CuDySrSe3 [Pnma]; r2SCAN; mass density 6.23 g/cc; energy above the convex hull of competing phases -41 meV per atom
Zn3Ta(1 0 0) [Pm-3m]; PBEsol; E_surf 2.20 J/m^2
Ti3InN2 [P63/mmc], neutral vacant In site, In-rich limit; r2SCAN; ΔEf 1.70 eV
In2ZnGeN4 [I-42m], Cd at an interstitial site; r2SCAN (remark: with one Zn atom pushed out of its site, may include the filling of a band, with the framework broken); binding energy of an extra cadmium atom to the host lattice -4.06 eV